First-principles data

An O atom (neighbours Zn at 1.98 Å (which has 4 O), Zn at 1.98 Å (4 O), Zn at 2.04 Å (5 O), In at 2.27 Å (6 O)) in amorphous In-Ga-Zn oxide (In:Ga:Zn = 1:1:4) (defect-free, quenched sample 4, 1 eV broadening, energy scale calibrated to ZnO's measured peak) was studied in r²SCAN with half a core hole (remark: not checked against measurements; a learned potential made the glass), where its O K-edge absorption cross section at the 1st of 3 peaks equals 1.11 Mb, its absolute height of the 2nd of 3 peaks in the oxygen K-edge absorption spectrum equals 1.09 Mb and its O K-edge XANES peak cross-section (peak 3 of 3) equals 0.72 Mb.
A Sn-for-Si substitution in β-Si₃N₄ (charge state 0, orientational average) was studied in r²SCAN + T-matrix and Boltzmann transport (remark: this method missed its lab check; may not be converged in the phonon mesh; rough, as it's largely extrapolated to long waves; this method makes the pure crystal's conductivity far too high), where its lattice part of the thermal conductivity at 300 K with 1 × 10²¹ defects per cm³ equals 23.6 W/m·K.
Within RPBE//rev-vdW-DF2, a (101̄1) slab of NbSi₂ in P6₄22, hexagonal (outer planes as cut: NbSi/Si/Si2/Si at depths of 0.0/0.5/1.2/1.8 Å) (remark: not checked against measurements) is found to have a vacuum work function of 3.87 eV. When NbSi2 (P6222) is measured, the work function is 4.18 eV (298 K).
the step SiH₄* + Br* → SiH₃* + HBr* on Mo(110) with a preadsorbed Br coverage of 3.6 nm⁻² (A = 1.12 nm²) was studied in RPBE//rev-vdW-DF2 (remark: not checked against measurements; an adsorbed state may be short-lived; it may split as it lands), where its reaction energy relative to isolated adsorbed species, without coadsorbate interactions equals 1.76 eV.
Within CCSD(T)//PBE0-D3(BJ), the gas-phase reaction AsH2(NCO) → AsH2 + NCO (remark: not checked against measurements) is found to have a BDE_298 of 304.5 kJ mol⁻¹.
dissociative electron attachment to gas-phase CFCl₂I yielding F⁻ and CCl₂I was studied in CCSD(T)//ωB97X-D3(BJ) (remark: not checked against measurements), where its Eth (thermochemical, 0 K) equals 1.05 eV.
Within PBE0-D3(BJ)/SMD//B3LYP-D4, Si–O bond cleavage in SiH₃–OSiH₃ (HSQ cluster model) by H₃PO₄ in aqueous solution (direct mechanism with no adduct intermediate, 3 additional explicit waters, etchant concentration 1 mol/L) (remark: this method missed its lab check; a lower path may exist) is found to have a Gibbs free energy barrier at 25 °C (largest rise from the reactants or any preceding minimum) of 55.7 kJ mol⁻¹ and a log10 of the reaction rate per bond in 1/s from the Eyring equation at 25 °C with 1 M etchant of 3.0.
Ru(cyclo[C(CHCH3)CHCHCHCH])(dmpd) adsorbed on Ru(0001) (dmpd: 2,4-dimethylpentadienyl) was studied in optB88-vdW//rev-vdW-DF2 (remark: the same calculation in rev-vdW-DF2 missed its lab check), where its E_f [reference phases: Ru(s), CH₄(g), H₂(g)] equals 10.67 eV.
O* on clean NiAl(110) (surface concentration 1.08E14 cm-2) was studied in r²SCAN+rVV10, where its surface distortion energy equals 0.19 eV, its adsorbate-surface interaction energy relative to the deformed fragments equals -6.30 eV, its non-local dispersion part of the adsorption energy equals -0.08 eV, its ΔZPE_ads equals 0.08 eV and its highest-frequency harmonic mode of the adsorbate equals 637 cm^-1.
Within HISS + one-dimensional multiphonon theory with HSE06 coupling, a Zn-for-La substitution in hexagonal La₂O₃ in P3̄m1, trigonal (overall spin moment 1 μB when the defect charge is -2, 0 μB when it is -3) (remark: one charge is never the lowest (negative U); other routes probably dominate; such values missed their lab check badly, and real capture can be far faster) is found to have a direct NMP electron capture cross section, 300 K, charge state -2 of 5.4e-21 cm².
Within r²SCAN with HSE06 band edges, Ta on Al's site in YAG (Y3Al5O12) in Ia-3d (on the 16a site with 6 O neighbours at a mean 1.92 Å) is found to have a zero-phonon energy for hole capture at a centre of charge +1 of 4.71 eV, an E_rel (h⁺ capture at q = +1) of 1.24 eV, an average phonon energy for hole capture in charge state +1 of 84 meV, a lower bound on the Huang–Rhys factor S for hole capture in charge state +1 of 14.7, a classical barrier ΔEb for non-radiative hole capture in the +1 charge state of 2.43 eV and a luminescence band width at 300 K for capture of a hole by the defect with charge +1 of 0.79 eV.
an interstitial O₂ molecule in 2:1:3 amorphous In-Ga-Zn oxide (ratio In:Ga:Zn) (at a void-edge site hosting molecular O₂ (S = 1) at q = 0, one O coordinated to Zn at 2.19 Å and the other to no metal) was studied in HISS (remark: a learned potential made the glass; not checked against measurements, and a related check on crystals missed; one site in one model), where its defect correlation energy U_eff equals 0.46 eV.
Within r²SCAN+rVV10, the etch step (*Si)2SiCl2 + Cl(g) → (*Si)SiCl3 + *Si• (Cl• breaking the Si-Si back bond; once the site has reacted with 1 Cl2) on Si(100)-(2×1) passivated with one Cl per dimer atom (two per dimer) (cell area 1.18 nm²) (remark: includes the strain of a crowded layer; without the halogen atom's spin-orbit coupling) is found to have a ZPE correction to the adsorption energy before reaction of 0 eV.
Within r²SCAN ΔSCF on r²SCAN+rVV10 geometries, a surface Si atom (bonded to 3 C, and to Si of the adsorbate; 0.1 Å above the adsorbate-free surface's top heavy atom) beside the adsorbed product of the step Si-H* + SiMe3(NMe2) → Si-SiMe3* + HNMe2 on 4H-SiC(0001) surface with each topmost Si atom capped by one H atom (areal coverage of 1.02 per square nanometer) (remark: its lab check passed, but had no case like this; the product may have lower forms) is found to have a Si 2p3/2 core-level binding energy (CLBE, from the surface's pre-adsorption vacuum level, aligned to one measured peak) of 105.35 eV, a ΔBE(Si 2p3/2) vs. the substrate peak of -0.28 eV, an initial-state contribution to the Si 2p3/2 core-level shift relative to the substrate peak of -0.19 eV and a final-state contribution to the Si 2p3/2 core-level shift relative to the substrate peak of -0.09 eV.
Within r2SCAN, an O atom (bonded to 1 In and 2 Ga; 3.73 Å from the defect) at an O vacancy (charge 0; the missing O was bonded to 2 In and 2 Ga; nearest metals Ga at 1.8 Å, In at 1.8 Å, Ga at 2.2 Å, In at 2.8 Å and Ga at 3.5 Å) in In-Ga-O in the amorphous phase (In:Ga at. ratio 1:2) (remark: such values missed their lab check; a learned potential made the glass; includes a lasting rearrangement of the glass) is found to have a ¹⁷O quadrupolar coupling constant C_Q of 5.60 MHz and an EFG asymmetry parameter η of 0.60.
An O atom (neighbours Zn at 1.95 Å (which has 4 O), Zn at 1.99 Å (4 O), Zn at 2.11 Å (5 O), In at 2.16 Å (6 O); 3.24 Å from the defect) at an O vacancy holding one H (charge +1; as H on metal; the missing O was bonded to 2 In and 2 Zn; nearest metals Zn at 2.2 Å, In at 2.2 Å, Zn at 2.6 Å, Zn at 2.6 Å and In at 2.7 Å) in In-Ga-Zn oxide (amorphous, 5:1:6 metal atomic ratio) was studied in LAK on r²SCAN geometries (remark: such values missed their lab check; a learned potential made the glass), where its ¹⁷O quadrupolar coupling constant C_Q equals 3.22 MHz and its EFG asymmetry parameter η equals 0.61.
A surface Ru atom (bonded to 6 Al and 4 Ru, and to Cl of the adsorbate; 0.1 Å above the adsorbate-free surface's top heavy atom; one of 4 alike) beside intact adsorbed Si2Cl6 on clean RuAl(110) (areal coverage of 1.00 per square nanometer) was studied in PBEsol ΔSCF on r²SCAN+rVV10 geometries (remark: its lab check passed, but had no case like this; at best metastable, as a reacted form is lower), where its ΔBE(Ru 3d5/2) vs. the substrate peak equals 0.03 eV.
Within ωB97X-D3(BJ), gaseous AuCl(CO)⁺ (doublet, cation of: carbonylchlorogold) is found to have a Hirshfeld charge on Au of 0.47 e, a Hirshfeld charge on Cl of 0.27 e, a net Hirshfeld charge on coordinated CO of 0.26 e, a Hirshfeld atomic spin population of gold of 0.14, a Hirshfeld atomic spin population of chlorine of 0.85 and a sum of Hirshfeld spin populations on C and O of the carbonyl ligand of 0.01.
Within r2SCAN, Ga₂O₃ in C2/m, monoclinic (β-Ga2O3 type, a > c > b, monoclinic angle 104°, [101̄] tension, other stress components relaxed) (remark: past the first instability in r2SCAN) is found to have an ε_trans along [010] at ε_axial = +10% of -2.3 %, an ε_trans along [010] at ε_axial = +10.6% of -2.5 %, an ε_trans along [010] at ε_axial = +11.2% of -2.6 % and an ε_trans along [010] at ε_axial = +12.5% of -2.9 %.
Within scalar-relativistic MP2, a free pair of neutral molybdenum and lanthanum atoms (lowest electronic state found, head-on collision, vs. center-of-mass energy) (remark: not checked against measurements; far from CCSD(T), as second order isn't enough) is found to have a r_min at 1 eV of 1.782 angstrom, a r_min at 3 eV of 1.731 angstrom and a r_min at 10 eV of 1.619 angstrom.
the reaction Ir(EtCp)(cod)(g) + 15 (CH3)2NNH2(g) → Ir(s) + 15 CH3NCH2(g) + 15 HCN(g) + 51/2 H2(g) (cod: 1,5-cyclooctadiene) was studied in ωB97M(2) with measured sublimation enthalpies (remark: the same calculation in ωB97M-V missed its lab check), where its enthalpy of reaction at 298 K equals 21.01 eV.
loss of neutral ZrCl₃ on electron ionization of gaseous ZrCl₃(OSiH₃) to leave a rearranged SiH₃O⁺ cation and 2 free electrons was studied in B2GP-PLYP-D3(BJ)//ωB97X-D3(BJ) (remark: not checked against measurements), where its Eth (thermochemical, 0 K) equals 11.96 eV.
The reaction O-H* + Ru(EtCp)2 → O-Ru(EtCp)* + EtCpH (Ru(EtCp)2 = bis(ethylcyclopentadienyl)ruthenium) at a full inhibitor layer of acetic acid (bound by AcOH + OH* → C2H3O2* + H2O; 3.4 per nm²), less one molecule per cell, on amorphous WO₃ surface bearing 4.1 OH groups per square nanometer, a model of the native oxide on W metal (supercell area of 1.46 nm²) was studied in rev-vdW-DF2//r²SCAN+rVV10 (remark: not checked against measurements; one patch of a glass that a learned potential made), where its reaction energy from the separated reactants to the adsorbed products equals 0.26 eV.
Within r2SCAN, a Zn atom (neighbours O at 1.92, 1.93, 2.13 and 2.18 Å; nearest metal Zn at 2.86 Å; 2.14 Å from the defect) at an O vacancy (charge +1; the missing O was bonded to 1 Ga and 3 Zn; nearest metals Ga at 1.8 Å, Zn at 1.9 Å, Zn at 2.1 Å, Zn at 2.6 Å and Ga at 3.1 Å) in In-Ga-Zn oxide (amorphous, 1:3:6 metal atomic ratio) (remark: a learned potential made the glass; this form is never the stable one in HSE06) is found to have a s contribution to the local spin moment in the PAW sphere of 0.008 electrons, an atomic p spin population (PAW sphere) of 0.005 electrons and a d-orbital spin population in the atom's PAW sphere of 0.005 electrons.